Calculations on Cd1 Li2 P2 Zn1 in P-4m2 (ε = +2% along [100], all other strain components zero) with HSE06@PBE yield a computed band gap of 1.6 eV.